First-principles data

We ran rev-vdW-DF2 on Pd2TeSe3 [Pc] (under biaxial strain of +1.5% in the (010) plane, other dimensions fixed) and found that its electronic density of states near the Fermi level (within about 0.4 eV) is 0.585 states/eV per atom, its E(ε) − E(0) is 4.648 meV per atom and its average in-plane stress (σ_xx + σ_yy)/2 (tensile > 0) is 2.397 GPa.
We ran r²SCAN+rVV10 on orthorhombic CaVO3 [Pnma] and found that its electronic density of states near the Fermi level (within about 0.4 eV) is 0.394 states/eV per atom.
When Y5Ti3N8 [R-3m] (-1.6% uniaxial strain along [1-100]) is calculated with HSE, the electronic density of states near the Fermi level (within about 0.4 eV) is 0.217 states/eV per atom, the E(ε) − E(0) is 3.647 meV per atom and the longitudinal stress in uniaxial tension (+) or compression (−) is -5.963 GPa.
We ran LDA on Ir2Rh4Al3Ge3 [Pmmm] and found that its electronic density of states near the Fermi level (within about 0.4 eV) is 0.358 states/eV per atom.
We ran r²SCAN on AgSnBi [P-43m] and found that its electronic density of states near the Fermi level (within about 0.4 eV) is 0.497 states/eV per atom.
We ran r²SCAN on Ba3Al3CdAu4 [Cm] and found that its electronic density of states near the Fermi level (within about 0.4 eV) is 0.427 states/eV per atom.
We ran r²SCAN+rVV10 on La3Pd2O7 [I4/mmm] and found that its electronic density of states near the Fermi level (within about 0.4 eV) is 0.170 states/eV per atom.
When ZrTi3Co2Ni2Ge4 [Pm] (at p = 4.5 GPa) is calculated with GGA-PBEsol, the electronic density of states near the Fermi level (within about 0.4 eV) is 0.728 states/eV per atom.
We ran HSE on Ag2P2S7 [C2/m] and found that its electronic density of states near the Fermi level (within about 0.4 eV) is 0.347 states/eV per atom.
When CoNiAgAl3 [I4/mmm] is calculated with PBEsol+SOC, the electronic density of states near the Fermi level (within about 0.4 eV) is 0.491 states/eV per atom.
We ran r²SCAN+rVV10 on V4ZrS10 [P-3m1] and found that its electronic density of states near the Fermi level (within about 0.4 eV) is 0.467 states/eV per atom, its electron spin polarization in an energy window around E_F is 85.87 % and its largest local magnetic moment (spin contribution) is 1.220 μ_B.
When TaW3S7Te [P3m1] is calculated with vdW-DF-C09, the electronic density of states near the Fermi level (within about 0.4 eV) is 0.202 states/eV per atom.